Calculated properties

In4BrClI2 in Cm
functional: LDA (VWN)
remark: doubtful: it includes the strain energy of another functional's geometry
alloy formation enthalpy from the C2/m parent compounds In2ClI and In2BrI: 2.202 meV per atom